Simulation summary

Ba₄Zn₃ (No. 139) | r²SCAN+rVV10 | enthalpy of formation: -0.1 eV per atom
SnN₇H₁₆Se₃ (No. 2) | r²SCAN+rVV10 | shortest N–H bond length: 1.02 Å | shortest H–Se bond length: 2.33 Å | shortest Sn–Se bond length: 2.48 Å
Sr₂SnS₅ (No. 18) | DFT-r2SCAN | modulus of rigidity: 27.7 GPa | Young's modulus: 69.4 GPa | Poisson's ratio: 0.25 | D_calc: 3.95 g/cc | inverse volume compressibility: 46.8 GPa | universal elastic anisotropy index: 0.22 [measured: Sr2SnS5 (orthorhombic): density = 3.88 g/cm³ (directly measured, not X-ray)]
BaPdPt₂ (No. 166) | DFT-r2SCAN | Re ε_r at 633 nm wavelength: 2.4 | ε″(633 nm): 28
CsY₅S₈ (No. 12) | r²SCAN+rVV10 shifted to the HSE06 gap | n (λ = 589 nm, E at 18° to c): 2.32 | n (λ = 589 nm, E at 32° to a): 2.38 | refractive index n_b at 589 nm: 2.42
LaMoO4 (Cmcm) | r²SCAN+U shifted to the HSE06 gap | refractive index for 589 nm light polarised parallel to the a-axis: 2.26 | refractive index n_b at 589 nm: 2.24 | n_c(589 nm): 2.19
Ca₂PdCuN (No. 123) | DFT-r2SCAN | cell volume per atom: 18 Å^3/atom
Ag₄Zn₂Al₃ (No. 12) | DFT-r2SCAN | interband part of Im ε(ω) at a photon energy of 0.5 eV: 83 | interband part of Im ε(ω) at a photon energy of 0.75 eV: 62 | interband part of Im ε(ω) at a photon energy of 1 eV: 44 | interband part of Im ε(ω) at a photon energy of 1.25 eV: 37 | interband part of Im ε(ω) at a photon energy of 1.5 eV: 33 | interband part of Im ε(ω) at a photon energy of 2 eV: 27